First-principles data

gaseous MnCp(CO)2(PH3)⁻, doublet, in loosely held pieces, anion of: dicarbonyl(cyclopentadienyl)(phosphine)manganese by ωB97X-D3(BJ) → net Hirshfeld charge on the Mn atom -0.03 e, Hirshfeld spin on Mn 1.29
gaseous MnCp(CO)2(PF3)⁺, doublet, cation of: dicarbonyl(cyclopentadienyl)(trifluorophosphine)manganese by ωB97X-D3(BJ) → net Hirshfeld charge on the Mn atom 0.06 e, total Hirshfeld charge of the cyclopentadienyl group 0.39 e, least positive Hirshfeld partial charge among the CO ligands 0.15 e, most positive Hirshfeld fragment charge of any coordinated CO 0.16 e, Hirshfeld charge on the PF3 ligand 0.24 e, Hirshfeld spin on Mn 0.90